Relaxed structures from a DFT study of these cases:
- an O vacancy with added N near the interface of amorphous HfO2 on monolayer WS2
- an O vacancy near the interface of amorphous HfO2 on monolayer WS2

They can include metastable forms and reference structures, such as a clean host or a free molecule. Learned potentials proposed many of the starting structures, and made any amorphous part.

A periodic cell (H8Hf46NO95S32W16, net moment 1 μB), relaxed in HSE06+D3(BJ):
198
Lattice="12.6808 0 0 0 10.9819 0 0 0 19.6542" pbc="T T T"
S 7.723 1.441 1.526
S 6.138 4.182 1.543
S 9.333 4.167 1.533
S 12.511 4.171 1.543
S 1.411 6.925 1.533
S 7.723 6.926 1.517
S 10.919 6.913 1.504
S 2.997 9.693 1.542
S 9.329 9.694 1.526
S 12.519 9.693 1.51
S 1.407 1.444 1.562
S 4.555 1.448 1.557
S 10.927 1.444 1.552
S 2.981 4.183 1.575
S 4.551 6.946 1.567
S 6.142 9.689 1.551
W 10.931 8.754 3.042
W 2.983 0.528 3.114
W 6.149 0.53 3.099
W 9.315 0.532 3.072
W 12.505 0.515 3.102
W 1.4 3.269 3.123
W 4.57 3.272 3.114
W 7.735 3.272 3.077
W 10.917 3.276 3.097
W 2.983 6.02 3.11
W 6.152 6.018 3.089
W 9.318 6.014 3.057
W 12.502 6.012 3.076
W 1.407 8.759 3.073
W 4.57 8.77 3.106
W 7.734 8.756 3.067
S 7.737 1.448 4.634
S 10.886 1.43 4.632
S 6.167 4.194 4.642
S 9.318 4.198 4.629
S 1.392 6.937 4.641
S 7.747 6.935 4.621
S 10.896 6.93 4.592
S 12.503 9.647 4.609
S 2.976 9.667 4.649
S 6.169 9.675 4.648
S 9.339 9.65 4.576
S 1.394 1.431 4.67
S 4.571 1.441 4.665
S 2.992 4.196 4.671
S 12.489 4.203 4.65
S 4.579 6.935 4.654
H 9.021 10.072 6.706
H 11.207 7.485 6.958
H 8.949 3.402 7.172
O 11.796 10.642 7.24
O 12.004 2.532 7.322
N 2.691 2.417 7.408
O 12.074 7.547 7.364
O 9.07 10.762 7.369
H 6.249 5.407 7.46
O 6.718 6.254 7.538
Hf 10.642 1.182 7.558
O 1.423 4.817 7.644
O 3.546 6.524 7.659
O 5.336 3.873 7.824
O 8.879 2.787 7.915
O 1.862 9.812 7.934
O 4.252 9.788 7.852
Hf 3.495 4.557 8.205
O 5.156 1.062 8.283
Hf 3.071 0.547 8.357
Hf 0.895 2.917 8.428
O 10.954 4.976 8.369
Hf 12.619 9.321 8.399
O 7.523 8.935 8.519
Hf 0.016 5.876 8.591
Hf 3.199 8.174 8.595
Hf 6.567 2.576 8.676
Hf 5.937 10.175 8.862
O 1.216 7.568 9.061
O 7.463 0.635 9.285
O 1.005 1.105 9.269
Hf 7.154 6.989 9.263
O 10.664 8.825 9.432
Hf 9.057 10.027 9.434
O 10.421 0.705 9.455
O 9.069 6.418 9.467
O 5.241 8.024 9.546
O 2.892 3.125 9.63
O 7.457 4.379 9.593
Hf 9.573 4.392 9.655
O 0.513 4.286 9.936
O 3.662 5.448 10.164
O 3.129 0.181 10.331
O 0.378 9.736 10.355
O 5.926 2.515 10.542
O 12.17 6.558 10.506
O 11.08 3.177 10.618
O 3.009 8.259 10.724
O 5.738 10.533 10.791
O 8.418 8.523 10.89
O 8.521 2.623 11.042
Hf 10.182 7.344 10.968
O 6.431 6.183 11.094
Hf 1.134 0.528 11.185
Hf 0.834 7.988 11.189
Hf 10.274 1.548 11.347
Hf 4.544 6.919 11.259
O 8.849 10.905 11.344
Hf 7.07 1.032 11.439
O 10.227 5.334 11.405
Hf 2.935 3.962 11.49
Hf 6.814 4.13 11.584
Hf 12.165 4.673 11.687
Hf 3.998 10.156 11.869
O 1.487 5.352 12.015
O 1.758 2.276 12.12
O 12.014 0.751 12.218
O 11.602 8.274 12.16
O 4.87 4.185 12.328
O 5.151 8.549 12.482
O 2.013 10.198 12.465
Hf 8.245 9.275 12.794
O 9.259 7.378 13.025
O 1.503 7.845 13.033
O 4.501 0.588 13.07
O 6.842 2.395 13.065
O 8.166 4.654 13.065
O 3.737 6.48 13.128
O 7.087 10.835 13.185
O 9.785 1.677 13.325
O 12.274 3.555 13.403
O 9.926 9.813 13.569
O 2.774 3.982 13.715
O 12.16 6.126 13.664
Hf 1.773 6.041 14
Hf 11.037 7.928 14.086
Hf 11.161 0.344 14.161
Hf 1.302 2.571 14.162
O 6.009 5.925 14.215
Hf 8.519 2.997 14.311
Hf 4.987 7.697 14.324
Hf 8.039 6.267 14.425
O 7.151 8.29 14.402
Hf 1.586 9.422 14.385
Hf 5.875 0.875 14.454
Hf 4.627 4.441 14.465
O 12.236 9.572 14.561
O 1.688 0.512 14.676
O 3.541 9.072 14.836
O 4.777 2.479 15.164
Hf 11.55 4.759 15.197
O 9.983 6.157 15.165
O 0.928 4.535 15.341
O 12.428 1.732 15.374
O 1.329 7.513 15.377
O 10.17 3.252 15.484
O 7.801 4.517 15.541
O 3.433 5.825 15.476
O 7.506 1.764 15.558
O 5.686 10.295 15.692
O 10.173 0.517 15.841
O 9.944 8.685 15.91
O 2.247 2.561 16.127
O 11.976 6.504 16.45
O 5.215 7.787 16.359
O 7.829 6.929 16.506
O 5.27 4.492 16.62
Hf 7.033 8.882 16.587
O 1.639 9.644 16.646
Hf 1.269 0.694 16.728
Hf 3.874 9.479 16.849
Hf 11.21 2.06 17.062
Hf 4.219 2.425 17.122
Hf 10.173 7.093 17.142
O 11.819 4.05 17.18
O 8.06 10.484 17.194
O 3.325 0.505 17.317
Hf 1.213 3.953 17.309
Hf 0.824 7.697 17.256
O 12.059 0.103 17.438
Hf 7.187 5.053 17.354
Hf 10.252 10.157 17.382
Hf 7.732 1.526 17.525
Hf 3.788 5.959 17.456
O 3.047 7.885 17.812
O 5.79 1.552 17.949
O 1.627 5.891 17.862
O 0.541 2.183 18.031
O 11.629 8.431 17.955
O 3.235 3.968 18.062
O 9.727 1.247 18.217
O 7.809 3.413 18.154
O 5.623 9.402 18.159
O 9.152 5.641 18.253
O 9.012 8.495 18.313
O 5.646 6.072 18.538
H 5.814 10.264 18.546
H 9.52 4.85 18.652
H 5.801 6.87 19.05
H 8.915 8.336 19.252

A periodic cell (H8Hf46NO95S32W16, net moment 1 μB), relaxed in HSE06+D3(BJ):
198
Lattice="12.6808 0 0 0 10.9819 0 0 0 19.6542" pbc="T T T"
S 7.992 1.504 1.625
S 9.629 4.214 1.621
S 7.991 6.987 1.608
S 11.221 6.971 1.598
S 9.613 9.746 1.603
S 1.721 1.53 1.742
S 4.806 1.515 1.734
S 11.259 1.478 1.697
S 0.15 4.209 1.704
S 6.399 4.244 1.664
S 1.704 7.001 1.676
S 4.822 7.027 1.706
S 0.14 9.807 1.675
S 3.266 9.8 1.724
S 6.401 9.766 1.66
S 3.246 4.239 1.76
W 9.599 6.072 3.135
W 11.201 8.814 3.139
W 6.441 0.597 3.224
W 9.583 0.58 3.162
W 8.022 3.338 3.173
W 11.195 3.33 3.215
W 0.107 6.078 3.201
W 6.436 6.087 3.203
W 1.684 8.829 3.228
W 4.857 8.847 3.246
W 8.013 8.821 3.155
W 0.174 0.621 3.297
W 3.241 0.631 3.34
W 1.695 3.299 3.344
W 4.863 3.346 3.272
W 3.267 6.102 3.265
S 8.038 1.522 4.737
S 9.595 4.269 4.723
S 8.043 7.001 4.713
S 11.153 6.989 4.672
S 9.619 9.704 4.659
S 4.901 1.519 4.827
S 11.133 1.488 4.753
S 0.049 4.278 4.79
S 3.3 4.286 4.845
S 6.483 4.269 4.762
S 1.657 7.004 4.785
S 4.883 7.011 4.785
S 0.084 9.7 4.752
S 3.257 9.716 4.811
S 6.472 9.74 4.766
S 1.771 1.558 5.066
N 2.085 1.724 6.665
H 8.935 10.079 6.689
H 11.129 7.359 7
H 8.878 3.383 7.133
O 11.737 10.655 7.295
H 6.223 5.398 7.412
O 11.997 7.46 7.398
O 8.984 10.758 7.364
Hf 10.551 1.187 7.544
O 11.847 2.62 7.455
O 6.594 6.282 7.549
O 3.499 6.634 7.533
O 1.468 4.718 7.555
O 5.22 3.861 7.72
O 4.162 9.745 7.825
O 8.805 2.804 7.905
O 1.771 9.69 7.918
Hf 3.493 4.75 8.139
Hf 2.946 0.425 8.204
O 4.993 1.065 8.2
Hf 0.917 2.828 8.252
O 10.88 5 8.366
Hf 12.507 9.247 8.372
O 7.401 8.967 8.488
Hf 6.438 2.573 8.634
Hf 12.665 5.781 8.559
Hf 3.122 8.161 8.64
Hf 5.831 10.214 8.826
O 1.169 7.455 9.057
O 7.334 0.672 9.225
O 1.014 1.083 9.193
O 2.859 3.113 9.335
Hf 7.044 7.048 9.254
O 10.306 0.693 9.436
O 8.94 6.387 9.434
O 10.552 8.804 9.388
Hf 8.96 10.024 9.402
O 7.329 4.333 9.545
Hf 9.461 4.375 9.597
O 5.124 8.01 9.57
O 0.511 4.174 9.883
O 3.521 5.503 10.039
O 3.037 0.048 10.221
O 0.303 9.661 10.309
O 12.059 6.489 10.429
O 5.787 2.509 10.498
O 10.973 3.167 10.563
O 2.915 8.19 10.779
O 8.313 8.507 10.842
O 5.663 10.527 10.758
Hf 10.07 7.31 10.923
O 8.408 2.615 11.022
Hf 1.045 0.463 11.117
O 6.362 6.187 11.058
Hf 0.741 7.889 11.159
Hf 10.167 1.542 11.312
Hf 2.729 3.937 11.295
Hf 4.456 6.829 11.313
O 8.726 10.901 11.296
Hf 6.954 1.046 11.413
O 10.119 5.303 11.369
Hf 6.686 4.134 11.528
Hf 12.055 4.633 11.612
Hf 3.904 10.094 11.794
O 1.391 5.408 11.906
O 1.67 2.252 11.991
O 11.921 0.728 12.149
O 4.686 4.346 12.147
O 11.503 8.217 12.098
O 5.101 8.517 12.427
O 1.936 10.204 12.431
Hf 8.138 9.274 12.751
O 4.414 0.532 13.006
O 6.677 2.426 13.015
O 8.037 4.654 13.017
O 9.148 7.367 12.974
O 1.373 7.842 13.011
O 3.627 6.527 13.195
O 7.012 10.86 13.164
O 9.681 1.665 13.285
O 12.195 3.533 13.313
O 9.835 9.795 13.502
O 2.65 3.977 13.572
O 12.061 6.103 13.618
Hf 1.652 6.027 13.961
Hf 10.929 7.913 14.038
Hf 11.067 0.333 14.115
Hf 1.213 2.557 14.087
O 5.89 5.936 14.17
Hf 8.4 2.996 14.259
Hf 4.935 7.758 14.308
Hf 1.489 9.412 14.347
Hf 5.747 0.858 14.415
Hf 4.483 4.467 14.395
Hf 7.933 6.258 14.386
O 7.072 8.289 14.378
O 12.136 9.555 14.506
O 1.585 0.507 14.616
O 3.441 9.068 14.805
O 4.656 2.491 15.079
O 9.878 6.156 15.116
Hf 11.438 4.75 15.152
O 12.326 1.733 15.305
O 0.81 4.505 15.271
O 1.242 7.493 15.346
O 10.06 3.248 15.418
O 7.396 1.755 15.496
O 7.7 4.514 15.499
O 3.249 5.697 15.481
O 5.588 10.246 15.633
O 10.075 0.504 15.787
O 9.847 8.678 15.869
O 2.151 2.562 16.052
O 5.105 7.76 16.345
O 11.869 6.494 16.402
O 7.727 6.92 16.478
O 5.168 4.484 16.56
Hf 6.932 8.871 16.598
O 1.537 9.637 16.6
Hf 1.177 0.692 16.67
Hf 3.764 9.465 16.826
Hf 11.115 2.047 17.008
Hf 4.121 2.438 17.055
O 11.716 4.038 17.122
Hf 10.068 7.09 17.106
O 7.963 10.479 17.144
O 3.231 0.504 17.245
Hf 0.72 7.683 17.221
Hf 1.114 3.944 17.251
Hf 7.082 5.042 17.324
Hf 10.16 10.152 17.346
O 11.967 0.095 17.37
Hf 3.675 5.931 17.434
Hf 7.639 1.522 17.463
O 1.508 5.875 17.834
O 2.931 7.867 17.775
O 5.693 1.549 17.862
O 11.525 8.423 17.912
O 0.447 2.175 17.964
O 3.124 3.945 18.028
O 7.722 3.401 18.1
O 5.51 9.42 18.136
O 9.639 1.233 18.162
O 9.046 5.642 18.226
O 8.909 8.505 18.291
O 5.521 5.988 18.531
H 5.689 10.282 18.527
H 9.417 4.874 18.666
H 5.633 6.628 19.239
H 8.825 8.325 19.23

A periodic cell (H8Hf46NO95S32W16, charge -1), relaxed in HSE06+D3(BJ):
198
Lattice="12.6808 0 0 0 10.9819 0 0 0 19.6542" pbc="T T T"
S 7.617 1.367 1.536
S 6.029 4.105 1.548
S 9.226 4.097 1.544
S 10.811 6.841 1.518
S 1.302 6.85 1.539
S 7.62 6.854 1.529
S 9.217 9.618 1.549
S 12.407 9.613 1.518
S 1.299 1.367 1.559
S 4.444 1.371 1.562
S 10.814 1.371 1.561
S 2.869 4.099 1.578
S 12.403 4.097 1.552
S 4.443 6.867 1.568
S 2.886 9.619 1.55
S 6.033 9.611 1.56
W 12.4 0.442 3.098
W 2.869 0.457 3.123
W 6.038 0.456 3.103
W 9.207 0.46 3.088
W 1.292 3.185 3.13
W 4.458 3.194 3.121
W 7.627 3.198 3.085
W 10.811 3.203 3.107
W 2.875 5.938 3.11
W 6.044 5.943 3.093
W 9.213 5.942 3.072
W 12.396 5.939 3.085
W 1.298 8.684 3.081
W 4.46 8.694 3.111
W 7.622 8.681 3.082
W 10.823 8.679 3.058
S 7.624 1.374 4.645
S 10.789 1.356 4.64
S 6.056 4.119 4.647
S 9.21 4.122 4.638
S 1.291 6.859 4.646
S 7.636 6.858 4.631
S 10.794 6.855 4.611
S 9.227 9.577 4.592
S 12.397 9.579 4.617
S 1.281 1.353 4.679
S 4.457 1.365 4.675
S 2.881 4.112 4.679
S 12.387 4.129 4.657
S 4.467 6.856 4.654
S 2.867 9.594 4.657
S 6.054 9.602 4.657
H 9.037 10.088 6.705
H 11.226 7.445 7.028
N 2.57 2.134 7.189
H 8.983 3.4 7.17
O 12.021 2.543 7.257
O 11.849 10.629 7.265
O 12.113 7.517 7.388
O 9.117 10.776 7.368
H 6.281 5.421 7.473
Hf 10.706 1.18 7.56
O 1.536 4.807 7.63
O 6.739 6.274 7.555
O 3.619 6.559 7.666
O 5.354 3.88 7.817
O 4.316 9.765 7.807
O 8.904 2.8 7.924
O 1.897 9.756 7.931
Hf 1.042 2.833 8.24
Hf 3.09 0.558 8.267
O 5.211 1.075 8.254
Hf 3.553 4.624 8.257
O 10.985 4.98 8.361
Hf 12.666 9.292 8.412
O 7.557 8.956 8.509
Hf 0.083 5.814 8.602
Hf 3.245 8.197 8.611
Hf 6.592 2.58 8.668
Hf 5.964 10.196 8.849
O 1.276 7.522 9.082
O 7.503 0.655 9.286
O 1.004 1.122 9.279
Hf 7.19 7.018 9.274
O 10.691 8.834 9.438
Hf 9.089 10.045 9.43
O 10.452 0.711 9.462
O 9.102 6.433 9.459
O 2.949 3.207 9.646
O 7.48 4.402 9.594
Hf 9.602 4.403 9.64
O 5.288 8.057 9.574
O 0.566 4.276 9.923
O 3.705 5.527 10.174
O 3.147 0.212 10.329
O 0.436 9.718 10.367
O 5.956 2.533 10.538
O 12.187 6.558 10.489
O 11.098 3.192 10.609
O 3.053 8.297 10.748
O 5.772 10.558 10.783
O 8.443 8.536 10.886
O 8.548 2.64 11.043
Hf 10.215 7.354 10.96
O 6.477 6.213 11.109
Hf 1.18 0.556 11.163
Hf 0.88 7.961 11.191
Hf 10.306 1.563 11.338
Hf 4.598 6.966 11.288
O 8.877 10.918 11.345
Hf 7.097 1.052 11.433
O 10.257 5.343 11.4
Hf 2.943 4.012 11.468
Hf 6.841 4.15 11.577
Hf 12.204 4.674 11.637
Hf 4.013 10.199 11.845
O 1.508 5.434 12.001
O 1.784 2.313 12.125
O 12.043 0.775 12.217
O 11.638 8.273 12.155
O 4.894 4.228 12.322
O 5.192 8.597 12.499
O 2.057 10.248 12.492
Hf 8.277 9.303 12.786
O 9.287 7.403 13.025
O 1.54 7.888 13.045
O 4.542 0.626 13.058
O 6.871 2.423 13.062
O 8.188 4.685 13.066
O 3.776 6.522 13.156
O 7.126 10.865 13.19
O 9.816 1.706 13.322
O 12.315 3.605 13.398
O 9.963 9.841 13.557
O 2.786 4.036 13.713
O 12.208 6.179 13.706
Hf 1.791 6.08 14.007
Hf 11.197 0.374 14.148
Hf 11.069 7.959 14.078
Hf 1.333 2.609 14.154
O 6.038 5.968 14.231
Hf 8.551 3.027 14.301
Hf 5.025 7.75 14.335
Hf 5.902 0.909 14.443
Hf 8.071 6.297 14.425
O 7.191 8.325 14.411
Hf 1.62 9.463 14.387
Hf 4.645 4.489 14.453
O 12.269 9.604 14.56
O 1.726 0.549 14.69
O 3.566 9.1 14.86
O 4.806 2.524 15.153
Hf 11.583 4.796 15.199
O 10.016 6.195 15.17
O 12.459 1.767 15.367
O 0.956 4.57 15.352
O 1.357 7.55 15.392
O 10.202 3.286 15.477
O 7.84 4.549 15.543
O 3.45 5.849 15.496
O 7.536 1.802 15.554
O 5.719 10.322 15.681
O 10.205 0.549 15.831
O 9.975 8.718 15.908
O 2.282 2.601 16.13
O 5.25 7.823 16.375
O 12.007 6.523 16.485
O 7.862 6.962 16.511
O 5.303 4.524 16.624
Hf 7.066 8.919 16.588
Hf 1.304 0.731 16.731
O 1.667 9.682 16.665
Hf 3.902 9.515 16.861
Hf 11.241 2.093 17.052
Hf 4.252 2.469 17.113
Hf 10.201 7.127 17.145
O 11.848 4.076 17.182
O 8.092 10.523 17.19
O 3.359 0.544 17.317
Hf 1.245 3.988 17.313
Hf 0.854 7.731 17.265
O 12.088 0.141 17.436
Hf 7.217 5.086 17.352
Hf 10.284 10.192 17.369
Hf 7.761 1.564 17.517
Hf 3.819 5.993 17.465
O 3.079 7.92 17.825
O 5.818 1.582 17.941
O 1.661 5.924 17.876
O 0.575 2.218 18.032
O 11.653 8.474 17.954
O 3.269 4.002 18.068
O 9.755 1.289 18.206
O 7.831 3.447 18.159
O 5.657 9.466 18.157
O 9.183 5.671 18.256
O 9.037 8.533 18.307
O 5.681 6.1 18.546
H 5.84 10.343 18.515
H 9.552 4.88 18.654
H 5.843 6.882 19.077
H 8.952 8.418 19.253

A periodic cell (H8Hf46NO95S32W16, charge +4, net moment 1 μB), relaxed in HSE06+D3(BJ):
198
Lattice="12.6808 0 0 0 10.9819 0 0 0 19.6542" pbc="T T T"
S 1.284 1.388 1.545
S 4.441 1.392 1.546
S 7.602 1.39 1.515
S 10.801 1.392 1.537
S 6.02 4.128 1.532
S 9.21 4.12 1.524
S 12.388 4.119 1.533
S 1.292 6.869 1.531
S 7.61 6.877 1.513
S 10.799 6.864 1.504
S 2.878 9.63 1.532
S 6.026 9.63 1.547
S 9.208 9.634 1.527
S 12.397 9.635 1.502
S 2.861 4.126 1.573
S 4.432 6.883 1.558
W 10.813 8.704 3.038
W 2.861 0.47 3.091
W 6.03 0.474 3.086
W 9.192 0.478 3.053
W 12.381 0.463 3.08
W 1.275 3.209 3.106
W 4.451 3.216 3.101
W 7.615 3.22 3.064
W 10.792 3.223 3.081
W 2.864 5.961 3.103
W 6.035 5.963 3.077
W 9.197 5.962 3.051
W 12.38 5.957 3.066
W 1.285 8.704 3.064
W 4.451 8.711 3.093
W 7.615 8.704 3.064
S 1.271 1.373 4.645
S 4.445 1.381 4.64
S 7.62 1.396 4.615
S 10.764 1.374 4.603
S 6.048 4.137 4.626
S 9.198 4.143 4.614
S 12.367 4.141 4.631
S 1.274 6.88 4.622
S 4.463 6.878 4.634
S 7.628 6.881 4.607
S 10.778 6.874 4.583
S 2.86 9.614 4.627
S 6.049 9.622 4.636
S 9.223 9.607 4.572
S 12.387 9.608 4.589
S 2.867 4.131 4.66
H 11.356 7.905 6.664
H 8.706 9.936 6.775
H 8.813 3.474 7.133
O 12.148 7.813 7.2
O 11.586 10.601 7.231
O 11.556 2.493 7.315
H 6.192 5.472 7.285
O 6.82 6.188 7.444
O 8.617 10.651 7.417
Hf 10.315 1.061 7.459
O 3.313 6.52 7.56
O 5.26 1.164 7.937
O 8.696 2.864 7.876
O 5.13 3.949 7.872
O 1.957 9.912 7.887
O 1.192 4.744 8
O 4.455 9.708 7.978
N 1.62 1.89 8.18
Hf 3.299 0.485 8.275
Hf 3.352 4.699 8.258
Hf 12.632 6.238 8.418
Hf 0.049 9.522 8.411
O 11.223 4.849 8.546
Hf 6.28 10.4 8.507
Hf 3.301 8.151 8.642
O 2.801 2.529 8.673
Hf 6.535 2.744 8.662
O 7.521 8.792 8.698
Hf 12.642 3.209 8.777
O 1.23 7.717 9.022
O 7.442 0.876 9.315
O 0.826 1.349 9.3
Hf 7.117 6.803 9.261
O 10.329 0.635 9.385
O 9.149 6.358 9.488
O 5.108 7.433 9.481
O 10.764 8.752 9.467
Hf 9.139 9.865 9.534
O 7.391 4.501 9.602
Hf 9.541 4.364 9.748
O 3.104 0.18 10.192
O 3.542 5.177 10.164
O 11.218 3.081 10.384
O 12.289 6.473 10.415
O 0.487 9.802 10.384
O 5.752 10.413 10.44
O 5.88 2.586 10.527
O 0.962 3.81 10.567
O 3.068 8.198 10.74
O 8.653 2.819 10.973
Hf 10.245 7.267 11.042
O 8.582 8.494 10.987
O 6.521 6.202 11.233
Hf 0.886 7.973 11.219
Hf 1.201 0.564 11.283
Hf 10.221 1.537 11.291
O 8.786 10.943 11.3
Hf 6.847 0.961 11.412
O 10.331 5.236 11.445
Hf 4.588 6.715 11.373
Hf 2.735 3.985 11.69
Hf 6.804 4.149 11.652
Hf 4.095 10.09 11.68
Hf 12.29 4.708 11.842
O 12.051 0.811 12.142
O 1.542 5.607 12.091
O 11.697 8.209 12.134
O 2.046 2.141 12.31
O 4.844 4.431 12.321
O 5.202 8.51 12.377
O 2.197 10.298 12.479
O 4.909 0.618 12.642
Hf 8.351 9.313 12.847
O 6.895 2.442 12.997
O 8.19 4.702 13.08
O 9.383 7.382 13.079
O 1.525 7.956 13.074
O 7.202 10.868 13.206
O 9.836 1.734 13.261
O 3.774 6.58 13.335
O 12.42 3.52 13.412
O 10.061 9.856 13.522
O 2.756 4.104 13.744
O 12.207 6.11 13.696
Hf 1.803 6.151 14.126
Hf 11.134 7.984 14.129
Hf 11.224 0.437 14.154
Hf 1.416 2.569 14.298
Hf 8.571 3.04 14.293
O 6.05 6.024 14.307
Hf 5.116 7.864 14.338
Hf 5.927 0.929 14.42
O 7.255 8.341 14.41
Hf 1.663 9.499 14.43
Hf 4.643 4.586 14.547
Hf 8.109 6.302 14.459
O 12.317 9.678 14.515
O 1.825 0.553 14.758
O 3.592 9.112 14.877
O 4.762 2.512 15.093
O 10.049 6.188 15.22
Hf 11.589 4.79 15.289
O 12.511 1.74 15.412
O 0.955 4.566 15.419
O 1.299 7.606 15.432
O 7.518 1.797 15.495
O 10.234 3.26 15.462
O 7.866 4.543 15.551
O 3.369 5.775 15.632
O 5.736 10.313 15.597
O 10.236 0.56 15.825
O 10.071 8.715 15.894
O 2.304 2.61 16.205
O 5.274 7.852 16.385
O 12.028 6.51 16.54
O 7.892 6.971 16.52
O 5.314 4.493 16.635
Hf 7.088 8.928 16.622
O 1.684 9.675 16.712
Hf 1.334 0.717 16.819
Hf 3.914 9.501 16.898
Hf 11.265 2.075 17.096
Hf 4.281 2.47 17.12
O 8.127 10.544 17.115
O 11.842 4.06 17.241
Hf 10.212 7.127 17.175
Hf 0.851 7.734 17.346
O 3.387 0.541 17.359
Hf 1.251 3.999 17.391
Hf 7.246 5.085 17.365
Hf 10.299 10.195 17.372
O 12.101 0.132 17.476
Hf 7.787 1.569 17.48
Hf 3.813 5.97 17.562
O 5.855 1.555 17.914
O 3.094 7.909 17.867
O 1.652 5.925 17.981
O 11.655 8.463 18.012
O 0.587 2.213 18.089
O 3.292 3.982 18.133
O 5.682 9.558 18.143
O 9.763 1.266 18.215
O 7.859 3.439 18.151
O 9.189 5.677 18.285
O 9.005 8.561 18.274
H 5.831 10.476 18.42
O 5.714 6.088 18.562
H 9.571 4.878 18.657
H 5.899 6.87 19.086
H 8.903 8.45 19.221
